Within r2SCAN+D4, Al4V2O11 in P321 (temperature: 300) is found to have a lattice thermal conductivity along c at 300 K by the Boltzmann equation in r2SCAN of 2.03 W/(m K).
cubic TaMn11Ga3Sn in Pm-3m, No. 221 was studied in r2SCAN, where its net moment equals 1.00 μB per atom.
Zn2SnSiP4 in I-4 was studied in HSE06+D3, where its calculated least direct gap equals 2.12 eV, its calculated band gap with spin-orbit coupling equals 1.96 eV, its density equals 4.15 g/cm³ and its energy above competing phases equals 7 meV/atom.
Within r2SCAN+U, V2P2O7 in C2/m is found to have a volume of 11.2 Å³ per atom.